DFT results

LaSe(100)/Bi2SiO5(110) was studied in r²SCAN+rVV10 with HSE06 band edges (remark: this method failed a lab check: a barrier's change between two metals on one substrate), where its Schottky barrier to the conduction band equals 0.371 eV and its Schottky barrier to the valence band equals 3.37 eV.